Calculated properties

amorphous In-Ga-Zn-O (In:Ga:Zn = 2:1:2), O atom (neighbours Zn at 2.05 Å (which has 4 O), In at 2.08 Å (4 O), In at 2.10 Å (6 O), In at 2.17 Å (5 O); 2.25 Å from the defect) at an O vacancy (charge +2; the missing O was bonded to 1 In and 3 Zn; nearest metals Zn at 1.9 Å, Zn at 2.4 Å, Zn at 2.4 Å, In at 2.6 Å and Zn at 3.1 Å) | DFT-r2SCAN (remark: such values missed their lab check; a learned potential made the glass) | ¹⁷O quadrupolar coupling constant C_Q: 2.22 MHz | EFG tensor asymmetry: 0.74
a-InGaZnO₄ model prepared by cooling at 3 K/ps, O atom (of a hydroxyl; neighbours Ga at 1.91 Å (which has 4 O), Ga at 1.93 Å (4 O); H at 0.980 Å; 0.98 Å from the defect) at interstitial H (charge -1; as a hydroxyl; nearest metals Ga at 2.4 Å, Ga at 2.4 Å, Zn at 2.6 Å, Ga at 3.2 Å and Ga at 3.3 Å) | DFT-r2SCAN (remark: such values missed their lab check; a learned potential made the glass; it may ionize in a larger cell; metals trap two of the electrons, and in HSE06 such forms are almost never as stable as charge +1) | ¹⁷O quadrupolar coupling constant C_Q: 7.19 MHz | EFG tensor asymmetry: 0.68